Simulation summary

When an ultrathin sheet of Sn$_{2}$SeTe (-1% biaxial strain in its plane) is calculated with HSE12s, the ionization potential (IP) is 4.31 eV.
When an ultrathin sheet of NbSe$_{2}$Cl$_{2}$ (+2% uniaxial strain in its plane, at right angles to a shortest lattice vector, other dimensions held) is calculated with PBEsol, the ionization potential (IP) is 5.19 eV.
We ran PBEsol+D3(BJ) on an ultrathin sheet of Sb$_{2}$SeS$_{2}$ (-1.5% biaxial strain in its plane) and found that its ionization potential (IP) is 5.23 eV.
We ran mTASK on an ultrathin sheet of SnGeBi$_{4}$Se$_{8}$ (remark: doubtful) and found that its ionization potential (IP) is 5.73 eV.
We ran HSE06@PBE on a sheet of BiOBr (on the lattice of BiOCl) and found that its ionization potential (IP) is 7.84 eV.
We ran r2SCAN on an ultrathin sheet of In$_{2}$SeS (remark: doubtful) and found that its ionization potential (IP) is 6.33 eV.
When an ultrathin sheet of GaB$_{3}$N$_{2}$P$_{2}$ is calculated with N12-SX (remark: doubtful), the ionization potential (IP) is 5.67 eV.
When an ultrathin sheet of WCrO$_{6}$ is calculated with r2SCAN (remark: doubtful), the ionization potential (IP) is 9.36 eV.
When an ultrathin sheet of InTe (on the lattice of InSe) is calculated with HSE06@PBE, the ionization potential (IP) is 5.24 eV.
We ran HSE06@PBE on a sheet of GeBiSbS4 and found that its ionization potential (IP) is 5.91 eV.
When a sheet of MgCl2 (+1% biaxial strain in its plane) is calculated with PBEsol, the ionization potential (IP) is 8.26 eV.
When an ultrathin sheet of InGaSSe (+0.75% biaxial strain in its plane) is calculated with WC, the ionization potential (IP) is 5.39 eV.
We ran LDA on an ultrathin sheet of TlF and found that its ionization potential (IP) is 5.90 eV.
When a sheet of GeBiSbTe4 (+2.4% biaxial strain in its plane) is calculated with HLE17 (remark: doubtful), the ionization potential (IP) is 6.60 eV.
When a sheet of HfSSe is calculated with HSE06@PBE, the ionization potential (IP) is 6.29 eV.
We ran PBEsol on a sheet of InB3N2P2 (remark: doubtful) and found that its ionization potential (IP) is 4.80 eV.
We ran LDA on an ultrathin sheet of WSSe (remark: doubtful) and found that its ionization potential (IP) is 6.03 eV.
When an ultrathin sheet of Ge$_{2}$Bi$_{2}$Se$_{5}$ (+1% biaxial strain in its plane) is calculated with HSE06, the ionization potential (IP) is 5.94 eV.
When a sheet of B2NSb (+2.25% biaxial strain in its plane) is calculated with LAK, the ionization potential (IP) is 4.66 eV.
We ran HSE06 on an ultrathin sheet of ScSbSe$_{3}$ (remark: doubtful) and found that its ionization potential (IP) is 6.60 eV.
We ran PBEsol on a sheet of SnO2 and found that its ionization potential (IP) is 8.41 eV.
When an ultrathin sheet of InGa$_{2}$TeSe$_{2}$ is calculated with PBEsol (remark: doubtful), the ionization potential (IP) is 5.16 eV.
We ran PBEsol on an ultrathin sheet of GdI$_{3}$ and found that its ionization potential (IP) is 5.79 eV.
When an ultrathin sheet of CdBr$_{2}$ (on the lattice of CdCl2) is calculated with r2SCAN, the ionization potential (IP) is 7.37 eV.